HSE06@PBE run on beta-indium(II) selenide (P63/mmc, hexagonal), atomically thin sheet, number of layers: 3 finished: ionization energy = 5.9 eV
DFT-PBE run on Zn2SSe (R3m), (11-20) surface, 7.9 Å film finished: ionization energy = 5.9 eV